DFT results

Q: What does DFT-r2SCAN give for a V_N–O complex near the pseudomorphic Al0.25Ga0.75N/GaN(0001) interface (1.0 Å into the Al0.25Ga0.75N from interface 1, the Ga face, (0001), of GaN against Al0.25Ga0.75N) (remark: one site in one model; not checked against measurements)?
A: The energy released on binding a free O atom, with the defect in charge state +1 both before and after is 8.19 eV, the E_b vs. free O atom (E_F = E_V of GaN, positive when bound) is 8.19 eV, the BE w.r.t. free O atom (positive = bound, midgap E_F in GaN) is 8.19 eV and the oxygen binding energy referenced to the isolated atom in the n-type limit (Fermi energy at the CBM of GaN, positive if favorable) is 8.19 eV.

Task: estimate the DFT-r2SCAN result for a Si dangling bond (backed by two Si and one O) with added O near the interface of HfSiO4 on Si(001) (0.6 Å into the silicon from its lower (001) interface with HfSiO4 (interface 2)) (remark: one site in one model; a nearby site is lower; a lower state of another sort isn't counted; the site was built around H, so may be tight; a lower structure may be missing; the passivant also bonds to other atoms; includes a wider rearrangement of the stack; not checked against measurements).
Answer: energy released on binding a free O atom, with the defect in charge state -1 both before and after 8.40 eV